DFT results

Q: What does TASK give for an O vacancy near the interface of SiO2 on Si3N4 (model 2) (3.2 Å deep in the a-SiO2 layer measured from interface 1, bonded to 2 Si) (remark: one site in one model; shallow levels aren't counted)?
A: The stable charge state at the a-Si3N4 VBM is 0.00 e and the stable charge q with the Fermi energy at the amorphous Si3N4 conduction-band edge is -1 e.